Compound, Space group, Theory, Shear modulus μ [GPa], Young's modulus (Y) [GPa], Lateral contraction ratio ν, Mass density [g/cm³], Bulk modulus (K) [GPa], Universal anisotropy index A^U, experimental value
IrRh4, "I4/m, no. 87", r2SCAN, 178, 446, 0.25, 14.5, 303, 0.25, -
SrScSi, P4/nmm, r2SCAN, 33.0, 79.6, 0.21, 3.27, 45.2, 0.22, -
C8H8CdN6S2, "P21/c, no. 14", r2SCAN+rVV10, 7.6, 19.6, 0.30, 2.07, 15.7, 0.94, -
CuF6Fe, "Fm-3m, no. 225", r2SCAN+U, 55.3, 143, 0.29, 3.57, 116, 2.7, -
C13H16N2O2S, P-1, r2SCAN+rVV10, 6.2, 16.3, 0.31, 1.42, 11.3, 9.8, -
CdZnO2, Pmn21, r2SCAN, 26.0, 72.9, 0.40, 6.31, 122, 2.8, -
LaSb6Sc5, "C2/m, no. 12", r2SCAN+rVV10, 38.2, 96.5, 0.27, 5.66, 68.5, 1.2, -
BaMgZn, "P-62m, no. 189", r2SCAN, 9.7, 25.8, 0.33, 4.06, 24.3, 1.8, -
RhSSb, "Pca21, no. 29", r2SCAN, 81.3, 202, 0.24, 7.62, 132, 0.24, "RhSSb (pyrite-type derivative): density = 7.79 g/cm³ (298 K, ordered, X-ray density)"
Pt6B, C2/c, r2SCAN, 16.6, 48.6, 0.47, 19.5, 248, 0.80, -
inverse perovskite GeOSr3, "Pnma, no. 62", r2SCAN+rVV10, 36.8, 89.1, 0.21, 4.59, 51.0, 0.03, -
AgCa3Pd2, "P4/mmm, no. 123", r2SCAN, 24.4, 63.4, 0.30, 5.38, 52.7, 0.01, -
Ag2Mn3O14P4, "P-1, no. 2", r2SCAN+U, 34.2, 92.1, 0.35, 4.42, 100, 0.74, -
PtSbTe, Pmn21, r2SCAN+rVV10, 30.9, 84.3, 0.37, 9.94, 105, 0.59, -
CoGeNb2, "P21/m, no. 11", r2SCAN, 88.6, 228, 0.28, 8.44, 175, 1.2, -
SrIrO4, C2/c, r2SCAN, 29.5, 78.2, 0.32, 6.33, 67.9, 1.5, -
ordered Cd0.25Zn0.75Se, "Amm2, no. 38", r2SCAN+rVV10, 24.0, 64.0, 0.33, 5.43, 63.3, 0.87, -
Al2CoCrIr2V2, "P-4m2, no. 115", r2SCAN, 117, 297, 0.26, 10.3, 209, 0.40, -
AgCoCrF6, P-31c, r2SCAN+U, 17.6, 47.8, 0.36, 4.46, 50.2, 1.0, -
Pd3Pt3Ti2, "P63/mmc, no. 194", r2SCAN, 104, 270, 0.30, 13.9, 229, 0.12, -
TiYZn2, "P4/mmm, no. 123", r2SCAN, 47.2, 119, 0.26, 5.91, 82.7, 1.4, -
CrVW2, "P4/mmm, no. 123", r2SCAN, 120, 316, 0.31, 13.9, 281, 0.30, -
NiPdZn6, "P4/mmm, no. 123", r2SCAN, 41.5, 113, 0.36, 8.75, 133, 3.0, -
RuTa3, "Immm, no. 71", r2SCAN, 94.5, 250, 0.32, 15.9, 238, 0.05, -